According to SG4, Au3In4Sn2 (P3m1) has a density of states N(E) averaged over approximately EF ± 0.4 eV of 0.341 states/eV per atom.
According to r2SCAN, Ba8CuGa2 (C2/m) has a density of states N(E) averaged over approximately EF ± 0.4 eV of 0.951 states/eV per atom.